First-principles data

[r²SCAN+SOC] Mo2NbHfN4 (P3m1), V_{Mo}^{0} center (site 1 of 2), vs. pure elements, 32 atoms/cell (remark: doubtful: it includes the strain energy of another functional's geometry): defect formation energy = -0.96 eV
[r²SCAN+D3(BJ)] Zr2Se3Te (C2/m), neutral Te vacancy, 36-atom cell, from the pure elements: defect formation energy = 2.51 eV
[HSE06] Pd6HfSc (P6_3/mmc), Sc_{Pd}^{0} center (site 2 of 2), vs. pure elements, 32 atoms/cell (remark: doubtful: it includes the strain energy of another functional's geometry): defect formation energy = 0.91 eV
[PBEsol] Ga3In3P4Sb2 (P1), Sb_{Ga}^{0} center (next to 1 In, 1 P and 2 Sb), vs. pure elements, 36 atoms/cell: defect formation energy = 1.17 eV